Computed values

According to rev-vdW-DF2, SiH2N(C(CH3)(NCH(CH3)2))(CH(CH3)2) adsorbed on Co(0001) has a net QTAIM charge on the adsorbate of -0.03 e, a ΔΦ upon adsorption (1 adsorbate per 1.33 nm²) of -1.40 eV and a highest adsorbate normal-mode frequency (harmonic approximation) of 3106 cm-1.
According to rev-vdW-DF2, MoCl5 adsorbed on Mo(110) precovered with 14.3 Zn per nm² (1.12 nm² cell) has a net QTAIM charge on the adsorbate of -1.30 e, a change in work function due to adsorption of 1.07 eV and a highest adsorbate normal-mode frequency (harmonic approximation) of 360 cm-1.
According to r2SCAN+rVV10, N adatom on amorphous Al2O3 with 7.2 OH/nm² (coverage of 0.90 × 10¹⁴ cm⁻²) (remark: one small patch, and a learned potential made the glass; the surface is metastable, as it has a lower form; at best metastable, as a reacted form is lower in r2SCAN+rVV10; a bond of the surface opens) has a net atoms-in-molecules (Bader) charge on the adsorbate of -0.93 e, an adsorbate-induced shift of the vacuum level of 0.26 eV and an adsorbate spin magnetic moment from Hirshfeld partitioning (absolute value) of 0.53 Bohr magnetons.
At the rev-vdW-DF2 level, atomic Cl adsorbed on Si-terminated tetragonal MoSi2(112) precovered with 9.7 F per nm² (1.24 nm² cell) (remark: the surface itself rearranges; the layer rearranges into a higher form than its reference, and a lower one may exist; may include a further rebuilding of the surface) shows a net QTAIM charge on the adsorbate of -0.69 e, a change in work function due to adsorption of 0.06 eV and a highest adsorbate normal-mode frequency (harmonic approximation) of 337 cm-1.
According to r2SCAN+rVV10, HBr adsorbed on amorphous SiO2 with 4.1 F per nm² (coverage 0.69 per nm², intact) (remark: one small patch, and a learned potential made the glass; the surface is metastable, as it has a lower form) has a net atoms-in-molecules (Bader) charge on the adsorbate of 0.02 e and an adsorbate-induced shift of the vacuum level of -0.06 eV.
At the r2SCAN+rVV10 level, atomic O adsorbed on fluorinated rutile TiO2(110), with 5.2 terminal F and 5.2 bridging F per nm² (coverage of 0.87 × 10¹⁴ cm⁻²) (remark: the surface is metastable, as it has a lower form) shows a net atoms-in-molecules (Bader) charge on the adsorbate of -0.50 e, an adsorbate-induced shift of the vacuum level of -0.01 eV and an adsorbate spin magnetic moment from Hirshfeld partitioning (absolute value) of 0.00 Bohr magnetons.
According to rev-vdW-DF2, adsorbed CCHCO on Ir(111) has a net QTAIM charge on the adsorbate of -0.49 e, a ΔΦ upon adsorption (1 adsorbate per 1.03 nm²) of 0.05 eV and a highest adsorbate normal-mode frequency (harmonic approximation) of 3049 cm-1.
According to r2SCAN+rVV10, MeOH adsorbed on bare wurtzite ZnO(10-10) (not dissociated, surface concentration 0.75E14 cm-2) has a net atoms-in-molecules (Bader) charge on the adsorbate of 0.02 e and an adsorbate-induced shift of the vacuum level of -0.32 eV.
At the rev-vdW-DF2 level, AlH2(N(CH3)3) on the Al/Ni-terminated NiAl(110) surface shows a net QTAIM charge on the adsorbate of 0.69 e, a ΔΦ upon adsorption (1 adsorbate per 0.94 nm²) of -1.64 eV and a highest adsorbate normal-mode frequency (harmonic approximation) of 3050 cm-1.
At the r2SCAN+rVV10 level, ZrCl4 adsorbed on bare β-Ga2O3(010) (coverage 0.73 per nm², intact) (remark: the surface is metastable, as it has a lower form; at best metastable, as a reacted form is lower in r2SCAN+rVV10; a bond of the surface opens) shows a net atoms-in-molecules (Bader) charge on the adsorbate of 0.10 e and an adsorbate-induced shift of the vacuum level of 0.40 eV.
According to r2SCAN+rVV10, O2 on NH-covered TiN(111) (θ = 1 ML NH, next-layer N sites) (not dissociated, surface concentration 1.08E14 cm-2) (remark: an idealized termination; a bond of the surface opens) has a net atoms-in-molecules (Bader) charge on the adsorbate of -1.15 e, an adsorbate-induced work function change of 1.71 eV and an adsorbate spin magnetic moment from Hirshfeld partitioning (absolute value) of 0.00 Bohr magnetons.
At the rev-vdW-DF2 level, adsorbed BBB on Rh(111) shows a net QTAIM charge on the adsorbate of 0.40 e, a ΔΦ upon adsorption (1 adsorbate per 1.01 nm²) of 0.06 eV and a highest adsorbate normal-mode frequency (harmonic approximation) of 910 cm-1.
At the r2SCAN+rVV10 level, WF6 adsorbed on bare monoclinic HfO2(-111) (coverage 0.76 per nm², intact) (remark: at best metastable, as a reacted form is lower in r2SCAN+rVV10) shows a net atoms-in-molecules (Bader) charge on the adsorbate of -0.43 e and an adsorbate-induced shift of the vacuum level of 0.80 eV.
According to rev-vdW-DF2, Ta(NH)Br4 adsorbed on N-terminated ε-TaN(10-11) has a net QTAIM charge on the adsorbate of -1.24 e, a ΔΦ upon adsorption (1 adsorbate per 1.12 nm²) of 0.72 eV and a highest adsorbate normal-mode frequency (harmonic approximation) of 3309 cm-1.
According to r2SCAN+rVV10, phenol adsorbed on bare W(110) (not dissociated, surface concentration 0.88E14 cm-2) has a net atoms-in-molecules (Bader) charge on the adsorbate of -1.19 e and an adsorbate-induced work function change of -1.02 eV.
According to rev-vdW-DF2, cyclo[C(CHC)CHCHCHCHCH] adsorbed on Ru(0001) has a net QTAIM charge on the adsorbate of -0.85 e, a ΔΦ upon adsorption (1 adsorbate per 1.02 nm²) of -1.01 eV and a highest adsorbate normal-mode frequency (harmonic approximation) of 3062 cm-1.
According to rev-vdW-DF2, atomic Cl adsorbed on Si-terminated tetragonal WSi2(112) precovered with 14.5 Si per nm² (1.24 nm² cell) (remark: the surface itself rearranges; the search may have missed a lower arrangement of the layer) has a net QTAIM charge on the adsorbate of -0.74 e, a change in work function due to adsorption of 0.19 eV and a highest adsorbate normal-mode frequency (harmonic approximation) of 322 cm-1.
At the rev-vdW-DF2 level, CH2CCHCHCHCHCHCH/θ-CuAl2(001) (Al-terminated) shows a net QTAIM charge on the adsorbate of -4.10 e, a ΔΦ upon adsorption (1 adsorbate per 1.46 nm²) of -0.02 eV and a highest adsorbate normal-mode frequency (harmonic approximation) of 3018 cm-1.
According to r2SCAN+rVV10, MoOCl4 adsorbed on hydroxylated monoclinic ZrO2(-111), with 4.5 bridging OH per nm² (coverage 0.75 per nm², intact) (remark: a bond of the surface opens) has a net atoms-in-molecules (Bader) charge on the adsorbate of -0.42 e and an adsorbate-induced shift of the vacuum level of 1.15 eV.
At the r2SCAN+rVV10 level, PCl3 on clean Si(100)-p(2×2) with buckled dimers (not dissociated, surface concentration 0.85E14 cm-2) (remark: at best metastable, as a reacted form is lower in r2SCAN+rVV10) shows a net atoms-in-molecules (Bader) charge on the adsorbate of -0.19 e and an adsorbate-induced shift of the vacuum level of -0.54 eV.
At the r2SCAN+rVV10 level, HfCl4 adsorbate on bixbyite Y2O3(111) bearing 9.3 F per nm² from fluorination (not dissociated, surface concentration 0.52E14 cm-2) (remark: one of several forms of this termination) shows a net atoms-in-molecules (Bader) charge on the adsorbate of -0.25 e and an adsorbate-induced shift of the vacuum level of 0.79 eV.
At the rev-vdW-DF2 level, Co(CH3C(O)CHC(CH2)O)(acac) adsorbed on Al/Co-terminated CoAl(110) (acac: acetylacetonate) (remark: the program warned about an electronic state) shows a net QTAIM charge on the adsorbate of -1.52 e, a ΔΦ upon adsorption (1 adsorbate per 1.6 nm²) of -0.84 eV and a highest adsorbate normal-mode frequency (harmonic approximation) of 3102 cm-1.
At the rev-vdW-DF2 level, cyclo-CH2CH2CH2CH2CH adsorbed on Cu(111) shows a net QTAIM charge on the adsorbate of -0.19 e, a ΔΦ upon adsorption (1 adsorbate per 0.9 nm²) of -0.56 eV and a highest adsorbate normal-mode frequency (harmonic approximation) of 2993 cm-1.
At the r2SCAN+rVV10 level, SF4 adsorbed on the clean RuAl(110) surface (not dissociated, surface concentration 1.00E14 cm-2) (remark: at best metastable, as a reacted form is lower in r2SCAN+rVV10) shows a net atoms-in-molecules (Bader) charge on the adsorbate of -0.04 e and an adsorbate-induced work function change of -0.58 eV.
At the r2SCAN+rVV10 level, adsorbed Si2H6 on an isolated S-deficient MoS2 monolayer, one out of every 16 upper-face S atoms being absent (not dissociated, surface concentration 0.72E14 cm-2) (remark: at best metastable, as a reacted form is lower in r2SCAN+rVV10; some Bader basins are ill defined) shows a net atoms-in-molecules (Bader) charge on the adsorbate of -0.01 e.
At the r2SCAN+rVV10 level, Hf(NEtMe)4 adsorbed on bare C54-TiSi2(001) (not dissociated, surface concentration 0.64E14 cm-2) (remark: the thin slab distorts; the surface is metastable, as it has a lower form) shows a net atoms-in-molecules (Bader) charge on the adsorbate of -0.28 e and an adsorbate-induced work function change of -0.80 eV.
According to rev-vdW-DF2, cyclo[CH(Si)CHCHCHCH](ads) on TiSi(210) (Si-terminated, axis convention b < c < a) has a net QTAIM charge on the adsorbate of -0.46 e, a ΔΦ upon adsorption (1 adsorbate per 0.97 nm²) of -0.48 eV and a highest adsorbate normal-mode frequency (harmonic approximation) of 3139 cm-1.
According to r2SCAN+rVV10, Ta(NtBu)(NEt2)3 adsorbed on 4H-SiC(0001), with one OH on each top Si atom (not dissociated, surface concentration 0.56E14 cm-2) (remark: an idealized termination) has a net atoms-in-molecules (Bader) charge on the adsorbate of 0.03 e and an adsorbate-induced shift of the vacuum level of -0.11 eV.
According to rev-vdW-DF2, adsorbed N(CH3)2 on Co/Si-terminated CoSi(100) has a net QTAIM charge on the adsorbate of -0.64 e, a ΔΦ upon adsorption (1 adsorbate per 1.17 nm²) of -0.51 eV and a highest adsorbate normal-mode frequency (harmonic approximation) of 3024 cm-1.
According to rev-vdW-DF2, CH3CH2CH2/NbSi2(10-12) (Si-terminated) has a net QTAIM charge on the adsorbate of -0.65 e, a ΔΦ upon adsorption (1 adsorbate per 1.53 nm²) of -0.39 eV and a highest adsorbate normal-mode frequency (harmonic approximation) of 3012 cm-1.
At the rev-vdW-DF2 level, adsorbed CH2C on Al/Ir-terminated IrAl(110) shows a net QTAIM charge on the adsorbate of -0.71 e, a ΔΦ upon adsorption (1 adsorbate per 1.02 nm²) of -0.29 eV and a highest adsorbate normal-mode frequency (harmonic approximation) of 3074 cm-1.
At the r2SCAN+rVV10 level, CO adsorbate on a substrate-free WSe2 monolayer (not dissociated, surface concentration 0.66E14 cm-2) shows a net atoms-in-molecules (Bader) charge on the adsorbate of -0.01 e and an adsorbate-induced shift of the vacuum level of 0.00 eV.